Simulation summary

formula & space group & system & theory & remark & result & measured \\
\hline
monoclinic Al$_2$NbO$_8$Sb & Cm & - & optB88-vdW & doubtful & directional harmonic mean hole mass ⟨1/m$_h$*⟩⁻¹ 3.699 m₀ & - \\
trigonal ordered In$_{0.5}$Al$_{0.5}$P & P3m1 & +3% strain along [1$\bar{1}$00], no Poisson relaxation & DFT-PBEsol & - & directional harmonic mean hole mass ⟨1/m$_h$*⟩⁻¹ 0.251 m₀; strain-induced change in total energy 7.918 meV atom⁻¹; uniaxial stress (tension positive) 3.814 GPa & - \\
AgSO3 & P21/m & - & PBEsol+U+D3 & doubtful & directional harmonic mean hole mass ⟨1/m$_h$*⟩⁻¹ 1.884 m₀ & - \\
Se3As2S11 & P-1 & +0.8% uniaxial strain along [001] & PBE+D3(BJ) & - & directional harmonic mean hole mass ⟨1/m$_h$*⟩⁻¹ 1.553 m₀; strain-induced change in total energy 0.122 meV atom⁻¹; uniaxial stress (tension positive) 0.247 GPa & - \\
B6N5P & Cm & +2.4% biaxial strain in the (001) plane & GFN1-xTB (tight binding) & - & directional harmonic mean hole mass ⟨1/m$_h$*⟩⁻¹ 0.612 m₀; strain-induced change in total energy 17.51 meV atom⁻¹; direction-averaged in-plane stress σ$_{ip}$ (positive for tension) 16.22 GPa & - \\
tetragonal O$_6$Pb$_2$TiZr & P4/mmm & initially P4/mmm & DFT-PBE & - & directional harmonic mean hole mass ⟨1/m$_h$*⟩⁻¹ 0.465 m₀; Voigt–Reuss–Hill shear modulus 83.48 GPa; Hill Young's modulus E$_H$ 214.0 GPa; C$_{11}$ 275.6 GPa; C$_{12}$ 118.2 GPa & PbZr0.5Ti0.5O3 (alloy): shear modulus = 30 GPa (ceramic, sample possibly porous) \\
monoclinic Al$_3$BN$_4$ & Cm & - & DFT (LDA) & - & directional harmonic mean hole mass ⟨1/m$_h$*⟩⁻¹ 0.845 m₀ & - \\
tetragonal ordered Hg$_{0.2}$Zn$_{0.8}$Te & I$\bar{4}$ & - & LAK & - & directional harmonic mean hole mass ⟨1/m$_h$*⟩⁻¹ 0.210 m₀ & - \\
ScInGa2O6 & R3 & -3.6% uniaxial strain along [1-100] & DFT-PBE & doubtful & directional harmonic mean hole mass ⟨1/m$_h$*⟩⁻¹ 1.808 m₀ & - \\
monoclinic GeO$_3$Zn$_2$ & Cm & in the unit cell of CdZn$_2$O$_3$ & DFT-PBEsol & doubtful & directional harmonic mean hole mass ⟨1/m$_h$*⟩⁻¹ 2.194 m₀ & - \\
orthorhombic Hf$_2$MgO$_5$ & Cmcm & +2.25% uniaxial deformation along [001] & DFT-PBEsol & doubtful & directional harmonic mean hole mass ⟨1/m$_h$*⟩⁻¹ 1.087 m₀ & - \\
monoclinic B$_3$Cd$_4$O$_{10}$Sb & Cm & biaxially strained by -1% in the (010) plane & DFT-PBE & - & directional harmonic mean hole mass ⟨1/m$_h$*⟩⁻¹ 2.490 m₀; strain-induced change in total energy 1.401 meV atom⁻¹; direction-averaged in-plane stress σ$_{ip}$ (positive for tension) -1.570 GPa & - \\